Simulation summary

| compound | space group | case | functional | remark | highest-frequency Γ mode without LO–TO splitting [1/cm] |
|---|---|---|---|---|---|
| HfZr2VN4 | P3m1 | - | DFT-PBEsol | without LO-TO splitting | 652 |
| Al2In2PAsSb2 | Fmm2 | +2% uniaxial strain along [100], other dimensions held | DFT-r2SCAN | without LO-TO splitting | 344 |
| Sn3ZnSe4 | Amm2 | on the lattice of Cd3ZnSe4 | DFT-r2SCAN | without LO-TO splitting | 221 |
| Pt2Ag3 | Immm | - | DFT-PBEsol | without LO-TO splitting | 181 |
| V4NiPd | Cmmm | -1.5% biaxial strain in the (001) plane | SevenNet-l3i5 (machine-learned potential) | without LO-TO splitting | 257 |
| B19 MoIr | Pmma | +2% biaxial strain in the (001) plane | DFT-HSE06 | doubtful: differences from other cells or methods may come from unequal k-meshes, smearings or other settings; without LO-TO splitting | 219 |
| Hf3Se2 | I4/mmm | +1.5% uniaxial strain along [110], other dimensions held | rVV10 | without LO-TO splitting | 186 |
| YScInN3 | P3m1 | - | DFT-PBEsol | without LO-TO splitting | 587 |
| BaSr2S3 | P-3m1 | - | DFT-PBEsol | without LO-TO splitting | 255 |
| ordered VMoS0.5Se3.5 | P3m1 | - | r2SCAN+rVV10 | without LO-TO splitting | 429 |
| La2Co2I | P-6m2 | - | MACE-MPA-0 (machine-learned potential) | without LO-TO splitting | 173 |
| Cd4SnSe3Te2 | R3m | - | DFT-PBEsol | without LO-TO splitting | 157 |